Computed values

Task: estimate the r2SCAN+rVV10 result for the etch step (*Si)GeH2(OH) + HCl(g) → *SiH + GeH2Cl(OH)(g) (HCl breaking the last Ge-Si back bond) on Si(111), with one H on each top Si atom (1.15 nm² cell) (remark: its k-points omit Γ, so the gap may be too wide).
Answer: vacuum-referenced energy of the slab's lowest unoccupied state after reaction and desorption of any volatile product -3.62 eV